[ωB97X-D3(BJ)] gaseous MnCp(CO)2(NCMe)⁺, doublet, cation of: (acetonitrile)dicarbonyl(cyclopentadienyl)manganese: θ(Cp-Mn-N) = 126 deg